DFT results

When In on Si's site next to interstitial Cr in diamond cubic Si in Fd-3m (in its lowest form at each charge) is calculated with HSE, the formation enthalpy change ΔH_f of the defect (q = +1, E_F = E_VBM) at -1.5% hydrostatic volumetric strain is 174 meV, the formation enthalpy change ΔH_f of the defect (q = +1, E_F = E_VBM) at +1.5% hydrostatic volumetric strain is -169 meV, the E_f(ε) − E_f(0) for charge state q = +1 with E_F at the VBM, biaxial strain ε = -2% in the (001) plane, most favorable orientation is 288 meV, the E_f(ε) − E_f(0) for charge state q = +1 with E_F at the VBM, biaxial strain ε = +2% in the (001) plane, most favorable orientation is -194 meV, the ΔE_form (-1% strain, uniaxial stress ∥ [110], q = +1, E_F at VBM, most stable orientation) is 89 meV and the ΔE_form (+1% strain, uniaxial stress ∥ [110], q = +1, E_F at VBM, most stable orientation) is -58 meV. When the complex formed by Ti incorporated on the Hf sublattice and Si incorporated on the Hf sublattice in monoclinic hafnia in P21/c (in its lowest form at each charge) is calculated with HSE (remark: the spin is unsure; not checked against measurements), the formation enthalpy change ΔH_f of the defect (q = -2, E_F = E_VBM) at -1.5% hydrostatic volumetric strain is 73 meV, the formation enthalpy change ΔH_f of the defect (q = -2, E_F = E_VBM) at +1.5% hydrostatic volumetric strain is -42 meV, the strain-induced shift in formation energy under -2% in-plane biaxial strain on (001), q = -2, E_F = E_VBM is 75 meV, the strain-induced shift in formation energy under +2% in-plane biaxial strain on (001), q = -2, E_F = E_VBM is -136 meV, the strain-induced shift in formation energy for charge state q = -2 with E_F at the valence band maximum, uniaxial stress along [100], ε = -1% is 111 meV and the strain-induced shift in formation energy for charge state q = -2 with E_F at the valence band maximum, uniaxial stress along [100], ε = +1% is -113 meV. We ran HSE on the complex formed by N incorporated on the O sublattice and N incorporated on the O sublattice in alpha-quartz silicon dioxide in P3221 (in its lowest form at each charge) (remark: the supercell may bias an open shell's anisotropy; depends on the cell's size; not checked against measurements) and found that its formation enthalpy change ΔH_f of the defect (q = +1, E_F = E_VBM) at -1.5% hydrostatic volumetric strain is -116 meV, its formation enthalpy change ΔH_f of the defect (q = +1, E_F = E_VBM) at +1.5% hydrostatic volumetric strain is 136 meV, its strain-induced shift in formation energy under -2% in-plane biaxial strain on (001), q = +1, E_F = E_VBM is -338 meV, its strain-induced shift in formation energy under +2% in-plane biaxial strain on (001), q = +1, E_F = E_VBM is 457 meV, its ΔE_form (-1% strain, uniaxial stress ∥ [100], q = +1, E_F at VBM, most stable orientation) is -163 meV and its ΔE_form (+1% strain, uniaxial stress ∥ [100], q = +1, E_F at VBM, most stable orientation) is 30 meV. When C on P's site next to a vacancy of P in zinc-blende InP in F-43m (in its lowest form at each charge) is calculated with HSE, the formation energy change ΔE_form of the defect in charge state 0 for a -1.5% hydrostatic change in cell volume is -208 meV, the formation energy change ΔE_form of the defect in charge state 0 for a +1.5% hydrostatic change in cell volume is 184 meV, the formation energy shift for q = 0 under -2% in-plane biaxial strain on (001), energetically preferred orientation is -374 meV, the formation energy shift for q = 0 under +2% in-plane biaxial strain on (001), energetically preferred orientation is 134 meV, the change in defect formation energy at -1% strain under uniaxial stress along [110] for charge state 0, most favorable orientation is -130 meV and the change in defect formation energy at +1% strain under uniaxial stress along [110] for charge state 0, most favorable orientation is 21 meV. We ran HSE on the complex formed by La incorporated on the Zr sublattice and C incorporated on the O sublattice in monoclinic zirconium dioxide in P21/c (in its lowest form at each charge) (remark: not checked against measurements) and found that its formation enthalpy change ΔH_f of the defect (q = -1, E_F = E_VBM) at -1.5% hydrostatic volumetric strain is 316 meV, its formation enthalpy change ΔH_f of the defect (q = -1, E_F = E_VBM) at +1.5% hydrostatic volumetric strain is -330 meV, its strain-induced shift in formation energy under +2% in-plane biaxial strain on (001), q = -1, E_F = E_VBM is -562 meV, its strain-induced shift in formation energy for charge state q = -1 with E_F at the valence band maximum, uniaxial stress along [100], ε = -1% is 64 meV and its strain-induced shift in formation energy for charge state q = -1 with E_F at the valence band maximum, uniaxial stress along [100], ε = +1% is -73 meV. When the complex formed by Y incorporated on the Zr sublattice and F incorporated on the O sublattice in zircon-type ZrSiO4 (in its lowest form at each charge) is calculated with HSE (remark: not checked against measurements), the formation energy change ΔE_form of the defect in charge state 0 for a -1.5% hydrostatic change in cell volume is 174 meV, the formation energy change ΔE_form of the defect in charge state 0 for a +1.5% hydrostatic change in cell volume is -173 meV, the formation energy at -2% (001) biaxial strain relative to the unstrained crystal, q = 0 is 285 meV, the formation energy at +2% (001) biaxial strain relative to the unstrained crystal, q = 0 is -248 meV, the change in defect formation energy at -1% strain under uniaxial stress along [100] for charge state 0, most favorable orientation is 50 meV and the change in defect formation energy at +1% strain under uniaxial stress along [100] for charge state 0, most favorable orientation is -78 meV. We ran HSE on Sc incorporated on the Al sublattice in rhombohedral perovskite LAO (in its lowest form at each charge) (remark: rough, as the host's stress is far from linear; the supercell may bias an open shell's anisotropy; not checked against measurements) and found that its formation enthalpy change ΔH_f of the defect (q = +1, E_F = E_VBM) at -1.5% hydrostatic volumetric strain is 254 meV, its formation enthalpy change ΔH_f of the defect (q = +1, E_F = E_VBM) at +1.5% hydrostatic volumetric strain is -246 meV, its strain-induced shift in formation energy under +2% in-plane biaxial strain on (001), q = +1, E_F = E_VBM is -524 meV, its ΔE_form (-1% strain, uniaxial stress ∥ [100], q = +1, E_F at VBM, most stable orientation) is 153 meV and its ΔE_form (+1% strain, uniaxial stress ∥ [100], q = +1, E_F at VBM, most stable orientation) is -39 meV. When P on Ta's site in Ta in Im-3m is calculated with GGA-PBEsol (remark: this method missed its lab check), the ΔE_f at a hydrostatic volume change ΔV/V_0 = -1.5% is -112 meV, the ΔE_f at a hydrostatic volume change ΔV/V_0 = +1.5% is 105 meV, the strain-induced change in formation energy, (110) biaxial strain of -2% is -209 meV, the strain-induced change in formation energy, (110) biaxial strain of +2% is 70 meV, the change in defect formation energy at -1% strain under uniaxial stress along [100] is -29 meV and the change in defect formation energy at +1% strain under uniaxial stress along [100] is 10 meV.